formula & case & theory & remark & ⁷¹Ga quadrupole coupling constant (C_Q) [MHz] \\
\hline
amorphous Ga2O3 & Ga atom (bonded to 5 O; to 4 O without the defect; 3.72 Å from the defect) at an O vacancy holding one H (charge +1; as H on metal; the missing O was bonded to 3 Ga; nearest metals Ga at 1.7 Å, Ga at 2.1 Å, Ga at 2.3 Å, Ga at 3.3 Å and Ga at 3.3 Å) & HSE06 on r2SCAN geometries & such values missed their lab check; a learned potential made the glass & -18.6 \\